First-principles data

NbPt3 (space group Pmmn), after r2SCAN structural relaxation, unit cell with a < c < b
functional: HSE
specific Sharvin conductance, (111) plane: 0.469 ×10¹⁵ S/m²

Mo(CO)3(ads) on O-precovered Mo(110) with an O areal density of 11.4 × 10^14 cm⁻², A = 1.75 nm²
functional: r2SCAN+rVV10//rev-vdW-DF2
remark: the same calculation in rev-vdW-DF2 missed its lab check on clean surfaces; the layer rearranges into a higher form than its reference, and a lower one may exist; the layer has a lower arrangement that the search missed
formation energy referenced to solid Mo and gas-phase CH4, H2O and H2: 5.91 eV

interstitial H near the interface of amorphous Al2O3 on amorphous In3GaZn2O8, 0.2 Å into the amorphous Al2O3 from interface 2, bonded to 1 O at charge +1, bonded to 1 Ga at charge -1
functional: TASK
remark: one site in one model; one charge is only metastable; the same calculation in HSE06 missed its lab check
defect level (+1/-1) above EV of a-In3GaZn2O8: 2.87 eV

ruthenium aluminide (RuAl) (space group Pm-3m), Al-site Pd at the (110) generalized stacking fault, at the energy maximum along the [001] slip path,
functional: PBEsol on r2SCAN geometries
remark: not checked against measurements; the reference site may not be converged; the straight path's top, though a path that relaxes sideways is lower
segregation energy at the site closest to the fault plane (negative = bound): 0.599 eV
segregation energy at the lowest-energy site near the fault (negative = bound): -0.167 eV

a-In-Ga-Zn-O (In:Ga:Zn = 1:3:6) containing an H_i defect, charge -1, hydroxyl O bonded to Zn at 1.99 and 2.00 Å and Ga at 2.21 Å, next O at 1.62 Å from H
functional: r²SCAN
remark: a learned potential made the glass; this method's wavenumbers just missed their lab check
harmonic O–H stretch wavenumber: 3182 cm⁻¹
O–H bond length: 0.989 Å
net Bader charge of H: 0.61 e

α-quartz silicon dioxide (space group P3221), Mg_Si–Va_O, charge -1, spin 1/2, about C1 symmetry, nucleus: Si with 3 O at 1.61 to 1.62 Å, with the most spin
functional: DD-PBE0 on HSE06 geometries
remark: the isotropic part lacks core polarization
isotropic hyperfine constant a(²⁹Si): -1010 MHz
anisotropic HF interaction constant b for ²⁹Si (defined by A∥ = a + 2b): -55.9 MHz

α-antimony(III) telluride, F_Te, lattice site of multiplicity 3 and Wyckoff letter a, bonded to 6 Sb, bond lengths averaging 3.16 Å
functional: r2SCAN+rVV10 with HSE06 band edges
remark: an unsure finite-size correction; spin-orbit coupling matters here, and is left out; this method missed its lab check
transition level (+/-) above Ev: 0.24 eV
transition level (+/-) below Ec: 0.19 eV

Ca-Si co-doped wurtzite Al0.75Sc0.25N with 2.08% Ca and 2.08% Si on the cation sites, fully relaxed, single Al34Sc12SiCaN48 SQS
functional: r2SCAN+rVV10
remark: this method missed its lab check
piezoelectric coupling coefficient kt^2: 14.7 %

Cu (space group Fm-3m), jump of one solute Mn atom into a neighboring Cu vacancy, 2.53 Å jump with fractional vector 0, 0.5, 0.5
functional: GGA-PBEsol
remark: not checked against measurements
forward hop barrier: 0.64 eV

gas-phase dissociative ionization e⁻ + GeH2(thf) → GeH(thf) + H⁺ + 2 e⁻, thf: tetrahydrofuran
functional: r2SCAN-D4//ωB97X-D3(BJ)
remark: not checked against measurements
thermodynamic threshold energy at 0 K: 16.54 eV

bare tungsten(110) versus amorphous HfO2, OH coverage 6.7 nm⁻², initial uptake of tetrakis(tert-butoxo)hafnium after the inhibitor butanal (100 Pa; a full layer wherever it stays), precursor supplied at 10 Pa
functional: transition-state theory on optB88-vdW//r2SCAN+rVV10 (no better than guessing on published processes)
remark: r2SCAN+rVV10 missed its lab check on sticking probabilities; first steps on ideal surfaces, not a film's selectivity; one patch of a glass that a learned potential made; this approach missed its lab check on selectivity; uptake on HfO2 is rough; uptake on W(110) may be too high
log10 of the W(110)/HfO2 uptake rate ratio at 150 °C: -29.6
log10 of the W(110)/HfO2 uptake rate ratio at 250 °C: -26.1
log10 of the W(110)/HfO2 uptake rate ratio at 350 °C: -23.7

clean Si(001)-2×1 with a single Sn atom at the nearest non-bonded equivalent surface site, reaction Si2H6(g) → Si2H5* + H* (dissociative adsorption) at the two atoms of one dimer (bare Si and bare Si), surface supercell of 2.36 nm²
functional: r2SCAN+rVV10
remark: not checked against measurements
adsorption energy before reaction, E(adsorbed) − E(separated): -0.63 eV
reaction energy from separated reactants to product: -2.48 eV

the reaction cyclo[CH(SiH2)CHCHCHCH]* → (Cp)* + SiH2* on Si-terminated NiSi2(111)
functional: r2SCAN+rVV10//rev-vdW-DF2
remark: the same calculation in rev-vdW-DF2 missed its lab check
energy barrier for the surface reaction from the adsorbed initial state: 1.36 eV

amorphous SiC:H with a hydrogen content of 42 at.% (simulation cell Si40C44H60), one NO molecule, energetically preferred site in one glass model, centered 2.46 Å from the nearest atom of the unperturbed network, closest approach O–H at 2.46 Å, guest at rest
functional: r2SCAN+rVV10
remark: the glass is a bond-switching model; the search can miss sites where the gas takes an electron or reacts
total Bader charge of the molecule: -0.05 e
molecular spin moment ratio μ_mol/μ_free: 0.97
guest molecule bond length: 1.167 Å
greatest distance moved by any atom of the glass: 0.12 Å
glass strain energy: 0.01 eV

CF2 over Ir(111) partly covered by a (2×2) O adlayer of one-quarter monolayer in fcc threefold hollows, molecularly adsorbed at 0.98 per nm²
functional: r2SCAN+rVV10
remark: at best metastable, as a reacted form is lower in r2SCAN+rVV10
length of the shortest adsorbate-to-surface C-Ir bond: 1.87 Å
largest change in C–F bond distance upon adsorption: 0.002 Å

OH⁻ formation from TiO(OH)2 by gas-phase DEA with loss of neutral TiO(OH)
functional: r2SCAN-D4//ωB97X-D3(BJ)
remark: not checked against measurements
thermodynamic threshold energy at 0 K: 3.71 eV

clean W(110), reaction Hf(NMe2)4 → C8H23HfN4* + H* (by C-H scission; Hf(NMe2)4 = tetrakis(dimethylamido)hafnium) at a full inhibitor layer of butanethiol (bound by BuSH → C4H9* + S* + ½ H2; 2.7 per nm²), less one molecule per cell,, at a gas pressure of 10 Pa, in a 1.48 nm² simulation cell
functional: transition-state theory on optB88-vdW//r2SCAN+rVV10
remark: not checked against measurements; an unconfirmed saddle; with estimated vibrations
Arrhenius activation energy for reaction from the adsorbed state (250 °C): 0.61 eV
common logarithm of the forward reaction rate coefficient (per second, from the adsorbed state) at 250 °C: 7.2
log10(k_rev/s⁻¹) at 250 °C: 7.8
log10 of the probability of reaction per gas-surface collision at 250 °C: -2.8

N_O in a-InGaZnO4 (cooling rate 270 K/ps), 4-fold O site, pre-defect distances 1.83/1.99 Å to Ga and 2.21/2.45 Å to In
functional: DD-PBE0
remark: a learned potential made the glass; not checked against measurements, and a related check on crystals missed; a single hole may be bound too weakly; one site in one model; may include the glass's own relaxation
effective correlation energy U_eff: -0.05 eV

free pair of neutral sulfur and hafnium atoms, lowest electronic state found, classical scattering, repulsive part of the potential, vs. center-of-mass energy
functional: scalar-relativistic CCSD(T)
remark: not checked against measurements; less sure, as one determinant describes the pair poorly
σMT(E = 100 eV): 4.05 Å²
σMT(E = 300 eV): 2.49 Å²
σMT(E = 1000 eV): 1.30 Å²

V_O near the a-SiO2/a-InGaZnO4 interface, model 2, 0.4 Å into the amorphous SiO2 from interface 1, total charge +2, reaction: H in the O vacancy + H on a nearby anion → the vacancy + H2
functional: HSE
remark: one path at one site in one model; no saddle lies above both ends; not checked against measurements
Ea,fwd: 1.91 eV
energy of the transition state relative to the final state: 0.00 eV

gas-phase dissociation TiCl(OMe)3 → TiCl(OMe)2 + OCH3
functional: PBE0-D3(BJ)//ωB97X-D3(BJ)
remark: not checked against measurements
BDE(0 K): 3.83 eV

monoclinic hafnia (space group P21/c), Ta_i, net spin moment: 0 μB for charge +3, 1 μB for charge +2
functional: DD-r2SCAN
remark: the spin is unsure; a lower electronic state was found; such barriers missed their lab check, and real ones can be far lower
classical activation energy for electron capture at charge +3, from the CC diagram: 1.05 eV
Marcus activation energy for electron capture by the defect in charge state +3: 0.80 eV

amorphous In-Ga-Zn oxide (In:Ga:Zn = 2:1:1), O atom (neighbours Ga at 1.85 Å (which has 4 O), In at 2.14 Å (5 O), In at 2.16 Å (4 O), In at 2.62 Å (6 O); 2.67 Å from the defect) at interstitial H (charge -1; as H on metal; nearest metals In at 1.9 Å, In at 1.9 Å, In at 2.9 Å, Zn at 3.3 Å and Ga at 3.4 Å)
functional: LAK ΔSCF on r2SCAN geometries
remark: not checked against measurements; a learned potential made the glass; usually not the lowest form at this charge; without the cell's charged background, about 0.2 eV higher per unit of positive charge
oxygen 1s core-level binding energy minus its mean value in the film without defects: 0.06 eV

In-Ga-Zn oxide (amorphous, 4:2:3 metal atomic ratio), In atom (neighbours O at 2.08, 2.13, 2.14, 2.16 and 2.18 Å; nearest metal In at 3.24 Å; 2.47 Å from the defect) at an O vacancy (charge +2; the missing O was bonded to 1 In, 1 Ga and 2 Zn; nearest metals Zn at 2.1 Å, In at 2.5 Å, Ga at 2.6 Å, Zn at 2.7 Å and Zn at 3.5 Å)
functional: HSE06 ΔSCF on r2SCAN geometries
remark: not checked against measurements; a learned potential made the glass; includes a lasting rearrangement of the glass; without the cell's charged background, about 0.2 eV higher per unit of positive charge
indium 3d core-level binding energy minus its mean value in the film without defects: 0.38 eV